Computed values

According to CHGNet 0.3.0 (machine-learned potential), tetragonal Ga4BAs5 (I-4m2, No. 119) (uniaxial [100] strain of -1%) has a strain energy E_s of 0.293 meV per atom and a uniaxial stress (tension positive) of -0.465 GPa. At the r²SCAN level, tetragonal ordered In0.5Al0.5Sb0.25As0.75 (P-4m2, No. 115) (uniaxial [001] strain of -0.75%) shows a strain energy E_s of 0.271 meV per atom and a uniaxial stress (tension positive) of -0.424 GPa. According to SOGGA, zinc blende BP ((111) plane strained biaxially by -3.6%) has a strain energy E_s of 46.48 meV per atom and an average in-plane normal stress (+ tensile, − compressive) of -19.10 GPa. According to EAM (force field), purple plague (AuAl2) (Fm-3m) (+1.2% biaxial strain in the (001) plane) has a strain energy E_s of -1.507 meV per atom and an average in-plane normal stress (+ tensile, − compressive) of -0.873 GPa.